Simulation summary

| Compound | Symmetry | Case | Method | Remark | Result |
|---|---|---|---|---|---|
| L10 NbIr | - | structure optimized with r2SCAN | LAK | the lattice has imaginary phonons at 295 K in one or more functionals | ballistic conductance per area (across the (001) plane) 1.10 ×10¹⁵ S/m²; ballistic conductance per area (across the (100) plane) 1.17 ×10¹⁵ S/m²; ballistic conductance per area (across the (110) plane) 1.31 ×10¹⁵ S/m²; ballistic conductance per area (across the (101) plane) 1.26 ×10¹⁵ S/m²; ballistic conductance per area (across the (111) plane) 1.31 ×10¹⁵ S/m² |
| amorphous InGaZnO$_{4}$ with 6.0 HCl nm⁻² adsorbed on the clean surface | - | A = 1.16 nm² per surface cell | r2SCAN+rVV10 | a rebuilt layer, which a real surface needn't reach; from a provisional projection; one patch of a glass that a learned potential made | mean ICOHP of the intact back bonds to O before the modification (surface Zn bonded to 2 Cl of the added atoms) -1.28 eV; mean ICOHP of the intact back bonds to O after the modification (surface Zn bonded to 2 Cl of the added atoms) -1.88 eV |
| low-density amorphous SiO$_{2}$ | - | reaction Si-O + HF → Si-F + H-O of one molecule with one Si-O bond, pre-reaction complex at one 1.62 Å bond chosen for a low-energy transition state, attacked Si bonded to 4 O, leaving O bonded to 2 Si, Si–O–Si angle 129° | r2SCAN+rVV10 | the glass is a bond-switching model | Bader charge of the attacked Si 3.26 e; Bader charge of the leaving O -1.62 e; Bader charge of the molecule's F -0.77 e; Bader charge of the transferred H 0.75 e |
| β-silicon carbide | - | C-site P (P$_\text{C}$), q = +1, defect density 1×10²⁰ cm⁻³, without phonon-carrier scattering | r2SCAN + T-matrix and Boltzmann transport | this method missed its lab check on dopants that give free carriers; the defect's scattering is probably a little low | mean phonon-defect scattering rate (2 THz) 0.057 ns⁻¹; mean phonon-defect scattering rate (3 THz) 0.34 ns⁻¹; mean phonon-defect scattering rate (4 THz) 1.4 ns⁻¹; mean phonon-defect scattering rate (6 THz) 19 ns⁻¹; mean phonon-defect scattering rate (8 THz) 140 ns⁻¹; mean phonon-defect scattering rate (12 THz) 60 ns⁻¹ |
| single Ru dopant replacing a host atom 4.1 Å under the Cu(111) surface | - | - | rev-vdW-DF2 | this method missed its lab check on pure metals | substitution energy (Ru taken from solid Ru, Cu returned to solid Cu) 0.98 eV |
| wurtzite AlN | P63mc | interstitial B, in the lowest form on its migration path | GGA-PBEsol | not checked against measurements | relaxation volume (charge +3, Fermi level at the valence band top) 9.1 Å³; relaxation volume (charge +3, Fermi level at the conduction band bottom) 28.9 Å³ |
| elementary step cyclo[CH(SiCl$_{2}$)CHCHCHCH]_ads → Cp_ads + SiCl$_{2}$_ads at the cobalt/silicon-terminated CoSi$_{2}$(110) surface | - | - | r2SCAN+rVV10//rev-vdW-DF2 | not checked against measurements | reaction energy (each species adsorbed separately) 0.36 eV |
| gaseous AlCpCl⁻ | - | singlet, rearranged, anion of: chloro(cyclopentadienyl)aluminium | ωB97X-D3(BJ) | - | shortest Al-C distance 2.500 Å; Al-Cl distance 2.331 Å |